DFT results

formula  system  functional  remark  O 1s chemical shift in binding energy, referenced to the average of all O sites in the defect-free film [eV]
amorphous oxide with a metal composition of In:Ga:Zn = 2:1:1  O atom (neighbours Zn at 2.04 Å (which has 4 O), In at 2.18 Å (5 O), In at 2.20 Å (5 O), In at 2.25 Å (6 O)), defect-free, melt-quenched sample 3  r2SCAN ΔSCF  not checked against measurements; a learned potential made the glass  0.13